DFT results

[r2SCAN+rVV10] free-standing ZrO2 slab (parent phase: tetragonal P42/nmc, orientation: (101), cation layers: 6), indexed on a 3.6 × 3.6 × 5.2 Å cell, bare, doped with 1 Al for Zr and 1 F for O per 45 Å² cell, dopants in the middle layers (remark: not checked against measurements): solution energy (taking up corundum and HF and giving off monoclinic ZrO2 and H2O) = 0.210 eV per Al, magnitude of the change on doping in the vacuum-level step = 0.04 eV